Crystal  Symmetry  Case  Method  Remark  Result
CH8N4O4Se  #2  in the CH8N4O4S lattice  r2SCAN+D3(BJ)  -  mean NN distance 1.217 Å; average distance from the Se site to its 4 nearest neighbors 1.648 Å
Sc4AsSe4  #12  in the Sc4AsTe4 lattice  r2SCAN meta-GGA  -  mean NN distance 2.769 Å; average Se-site bond length (first coordination sphere) 2.846 Å
Pd5Ag2Cu2Sn3  #44  uniaxial strain ∥ [001]: +2.4%, transverse dimensions constant  r2SCAN meta-GGA  -  mean NN distance 2.731 Å; shortest Ag–neighbor distance in the first coordination shell 2.751 Å; first-shell Ag bond distance (max.) 3.267 Å
BiCrCl6  #5  120° spiral magnetic order  rVV10  -  mean NN distance 2.427 Å
Ba5N2SeS  #8  in the Sr5N2SeS lattice  HSE06 hybrid DFT  -  mean NN distance 2.666 Å; average Ba-site bond length (first coordination sphere) 2.658 Å
NaMnO2  #2  in the AgMnO2 lattice  DFT (PBEsol)  -  mean NN distance 1.949 Å; average distance from the Na site to its 2 nearest neighbors 2.089 Å
Zr2Al3Ga  #69  -  r2SCAN meta-GGA  doubtful  mean NN distance 2.662 Å
Sc2Mn4SiGeC2  #38  shear strain of +6.75% between the [100] and [001] directions  r2SCAN meta-GGA  -  mean NN distance 2.049 Å; shortest C–neighbor distance in the first coordination shell 1.785 Å; first-shell C bond distance (max.) 1.816 Å
Mo2S2SeTe  -  2D form, biaxial in-plane strain ε = +2.4%  HSE06 hybrid DFT  -  mean NN distance 2.470 Å; z_max − z_min of the atomic positions 3.441 Å; shortest Te–neighbor distance in the first coordination shell 2.700 Å; first-shell Te bond distance (max.) 2.708 Å
CsLaTe2  P63/mmc  on the lattice of CsEuTe2  DFT (PBEsol)  -  mean NN distance 3.319 Å; average distance from the La site to its 6 nearest neighbors 3.187 Å
Hf3Si5Ge  C2  on the lattice of Ti3Si5Ge  r2SCAN meta-GGA  -  mean NN distance 2.562 Å; average distance from the Hf site to its 10 nearest neighbors 2.686 Å
Mo2SnSe6  Cm  -2.4% biaxial strain in the (001) plane, other dimensions held  r2SCAN+D3(BJ)  -  mean NN distance 2.552 Å; shortest Mo–neighbor distance in the first coordination shell 2.488 Å; first-shell Mo bond distance (max.) 2.588 Å